At the G₀W₀@r2SCAN, before the exciton level, Li2CaSi4S4 (space group P-3m1) shows a theoretical G0W0 band gap without excitonic effects of 1.98 eV. According to G₀W₀@r2SCAN, before the exciton, Rb3As4OBr2Cl4F7 (space group P1, No. 1) has a theoretical G0W0 band gap without excitonic effects of 7.04 eV. According to G₀W₀@r2SCAN, before the exciton, NaSbSeS (space group Cc) has a theoretical G0W0 band gap without excitonic effects of 2.12 eV. At the G₀W₀@r2SCAN, before the exciton level, GaN shows a theoretical G0W0 band gap without excitonic effects of 3.50 eV. According to G₀W₀@r2SCAN, before the exciton, Al2GeTe (space group I-42d, No. 122) has a theoretical G0W0 band gap without excitonic effects of 1.84 eV. At the G₀W₀@r2SCAN, before the exciton level, (S2)(AsCl3) (space group P-1, No. 2) shows a theoretical G0W0 band gap without excitonic effects of 2.63 eV.